{"compound": "In", "space_group": "P63/mmc, #194", "system": "(10-10) facet, film thickness 11.6 Å", "method": "PBE+D3", "WF [eV]": 3.73, "experiment": "In (tetragonal, I4/mmm): work function 4.12 eV"}
{"compound": "Ge3C", "space_group": "P63mc, #186", "system": "neutral copper interstitial (Cu_i), 32-atom simulation cell", "method": "PBE+D3", "D(E) averaged from about 0.4 eV below to about 0.4 eV above EF [states/eV per atom]": 0.205}
{"compound": "NiCuAl", "space_group": "Imm2, #44", "method": "DFT-PBE", "volume [A^3/atom]": 12.2}
{"compound": "SiC", "space_group": "P-6m2, #187", "system": "sheet, 3-layer-thick film", "method": "HSE06@PBE", "theoretical band gap Eg [eV]": 2.78, "experiment": "bulk SiC (phase not stated): band gap 3.25 eV"}
{"compound": "Sn3GeSi8", "space_group": "C2, #5", "method": "GLLB-SC", "electron effective mass [m0]": 0.28}
{"compound": "rock-salt YSb", "space_group": "Fm-3m", "system": "(110) surface, 8.7 Å film", "method": "rev-vdW-DF2", "D(E) averaged from about 0.2 eV below to about 0.2 eV above EF [states/eV per atom]": 0.245}
{"compound": "ScCuSi", "space_group": "P31m, #157", "system": "tantalum replacing scandium (TaSc), site fraction 1/9", "method": "DFT-PBE", "remark": "doubtful: it includes the strain energy of another functional's geometry", "substitution energy [eV]": 1.27}
{"compound": "BaNbO3", "space_group": "P63/mmc, #194", "method": "MACE-MPA-0 (machine-learned potential)", "compression modulus [GPa]": 135}
{"compound": "w-AlN", "system": "(10-10) facet, film thickness 5.4 Å", "method": "LAK", "remark": "doubtful: it includes the strain energy of another functional's geometry", "surface energy per unit area [J m-2]": 2.14}
{"compound": "BN", "space_group": "Fmm2, #42", "system": "sheet, 5-layer-thick film", "method": "DFT-r2SCAN", "valence band maximum below the vacuum level [eV]": 6.09}
{"compound": "NaLaOSe", "space_group": "R3m, #160", "system": "arsenic replacing selenium (AsSe), site fraction 1/13", "method": "DFT-r2SCAN", "net spin magnetic moment per cell [μ_B]": 1, "maximum site-projected spin moment [μ_B]": 0.396}
{"compound": "KTiSe2", "space_group": "R3m, #160", "system": "(11-20) facet, film thickness 3.7 Å", "method": "DFT-PBE", "valence band maximum below the vacuum level [eV]": 3.53}
{"compound": "Mo2Pt4NiSi5", "space_group": "Pm", "method": "AM05", "D(E) averaged from about 0.4 eV below to about 0.4 eV above EF [states/eV per atom]": 0.466}
{"compound": "half-Heusler TaFeSb", "system": "(110) facet, film thickness 10.5 Å", "method": "DFT-PBEsol", "remark": "doubtful", "WF [eV]": 4.26}
{"compound": "MgCdF4", "space_group": "P4/mmm", "method": "DFT-PBEsol", "one-third of the trace of the high-frequency dielectric tensor": 2.501, "n∞ (orientational average)": 1.581, "optical anisotropy Δn (ne − no)": 0.010}
{"compound": "orthorhombic PtSi", "system": "(001) facet, film thickness 12.0 Å", "method": "DFT-PBE", "surface energy per unit area [J m-2]": 1.43}
{"compound": "InGaTe2", "space_group": "P-6m2, #187", "method": "HSE06@PBE", "theoretical largest eigenvalue gap in the neighborhood of the Fermi level [eV]": 0.728, "theoretical HOMO-LUMO energy gap ΔEHL [eV]": 0.728}
{"compound": "CuMg2GaS4", "space_group": "I-42m, #121", "method": "DFT-PBE", "harmonic mean of the directional hole effective masses [m0]": 0.899}
{"compound": "CdZnSSe", "space_group": "P3m1", "system": "N substituting for S, under -1% of biaxial strain in the (0001) plane (on the ordered crystal's own axes), 1 in 9", "method": "DFT-PBE", "remark": "doubtful", "net spin magnetic moment per cell [μ_B]": 0.384, "maximum site-projected spin moment [μ_B]": 0.069}
{"compound": "zinc-blende AlP", "system": "(110) facet, film thickness 5.8 Å", "method": "DFT (LDA)", "valence band maximum below the vacuum level [eV]": 5.62}
{"compound": "AgAl6", "space_group": "R-3", "method": "DFT-PBEsol", "lowest zone-centre optic mode frequency (negative when imaginary) [cm-1]": 100.2}
{"compound": "Mo3ReS8", "space_group": "Pmm2, #25", "system": "arsenic replacing sulfur (AsS) (site 4 of 4), site fraction 1/16", "method": "PBE+D3(BJ)", "cell parameter a [Å]": 3.161, "b [Å]": 11.83, "c lattice constant [Å]": 5.461, "mean dopant–neighbour distance over the 3 closest atoms [Å]": 2.538, "relative variation of the volume per atom [%]": -0.784}
{"compound": "Li7ZnSi4", "space_group": "Cm", "system": "middle pair", "method": "SevenNet-l3i5 (machine-learned potential)", "pair binding energy (negative = bound) [eV]": -0.051}
{"compound": "TaSTe", "space_group": "I-4m2", "method": "vdW-DF2", "theoretical band gap Eg [eV]": 0.00}